Calculated properties

* hydroxylated α-cristobalite SiO2(101) with 4.9 single silanols per nm², reaction O-SnCl* + Sb(SiMe3)3 → O-Sn(Sb(SiMe3)2)* + SiMe3Cl (ligand swap with a co-reactant; following O-H* + SnCl2 → O-SnCl* + HCl; the grafted Sn is bonded to one O and one OH of the surface), in-plane supercell area 1.63 nm²: HSE06-D3(BJ)//r2SCAN+rVV10 (remark: not checked against measurements) reactant adsorption energy (negative if bound) -1.38 eV, energy change on going from the separated reactants to the separated products -0.43 eV, energy of the adsorbed products relative to the separated reactants, before desorption -0.79 eV, desorption energy of the gaseous product 0.37 eV
* 2×1-reconstructed Ge(100) with each dimer atom terminated by one H, reaction Ge-H* + ZnEt2 → Ge-Et* + ZnHEt (ligand's swap with surface hydrogen), in-plane supercell area 1.28 nm²: HSE06-D3(BJ)//r2SCAN+rVV10 (remark: not checked against measurements) reactant adsorption energy (negative if bound) -0.69 eV, energy change on going from the separated reactants to the separated products -0.27 eV, reaction energy ΔE, separated reactants → separated products, at the most favorable site found -0.33 eV, energy of the adsorbed products relative to the separated reactants, before desorption -0.83 eV, desorption energy of the gaseous product 0.56 eV
* fluorinated m-ZrO2 (-111) surface with 18.0 F per nm², etch step HF(g) → F (on 1 Zr) + H (on 1 O), with the surface's Zr-F and Zr-F formed, and O-Zr and Zr-F parted (HF splitting its H-F bond, starting over Zr and O), A_cell = 1.33 nm²: HSE06-D3(BJ)//r2SCAN+rVV10 (remark: not checked against measurements; the surface is metastable, as it has a lower form) E_ads of the reactant (negative if bound) -0.67 eV, reaction energy from separated reactants to product 0.20 eV
* hydroxylated monoclinic HfO2(001) with 7.6×10¹⁴ cm⁻² bridging OH groups, reaction O-H* + Ta(NMe2)5 → O-Ta(NMe2)4* + HNMe2 (first ligand exchange), in-plane supercell area 1.06 nm²: HSE06-D3(BJ)//r2SCAN+rVV10 (remark: not checked against measurements) reactant adsorption energy (negative if bound) -1.39 eV, energy change on going from the separated reactants to the separated products -1.23 eV, reaction energy ΔE, separated reactants → separated products, at the most favorable site found -1.95 eV, energy of the adsorbed products relative to the separated reactants, before desorption -1.36 eV, desorption energy of the gaseous product 0.13 eV
* diamond(001)-2x1, H-covered except at the site, reaction H(g) + SiH3* → SiH2* + H2(g) (abstraction by a radical) at a surface C atom, C-H at a neighbouring site, 1.01 nm² periodic surface cell: rev-vdW-DF2//r2SCAN+rVV10 (remark: not checked against measurements) reactant adsorption energy (negative if bound) -0.06 eV, energy change on going from the separated reactants to the separated products -0.80 eV, energy of the adsorbed products relative to the separated reactants, before desorption -0.85 eV, desorption energy of the gaseous product 0.05 eV
* clean (10-10) face of beta-Si3N4, etch step COF2(g) → COF (on 1 N) + F (on 1 Si) (COF2 breaking its C-F bond), A_cell = 1.32 nm²: RPBE//r2SCAN+rVV10 (remark: not checked against measurements) E_ads of the reactant (negative if bound) -0.34 eV, reaction energy from separated reactants to product -1.25 eV
* clean (110) AlAs, reaction Zn(C2H5)2(g) → ZnC2H5* + C2H5* (dissociative adsorption; ZnC2H5 goes to the As atom and C2H5 to the Al atom) at two bonded surface atoms (bare Al and bare As), A_cell = 1.36 nm²: r2SCAN+rVV10 (remark: not checked against measurements) E_ads before reaction (negative = bound) -1.40 eV, reaction energy relative to the separated reactants -1.78 eV
* amorphous HfF4 model, ligand transfer F* + Si(CH3)3(NMe2) → NMe2* + SiF(CH3)3, which hands NMe2 to a top Hf atom (originally bonded to 6 F), 1.39 nm² slab cell: HSE06-D3(BJ)//r2SCAN+rVV10 (remark: not checked against measurements; one site of one small amorphous model) reactant adsorption energy before reaction (negative means binding) -1.56 eV, energy change of reaction, separated reactants to products after desorption -0.25 eV, ΔE from separated reactants to adsorbed products, prior to desorption -0.97 eV, product desorption energy 0.72 eV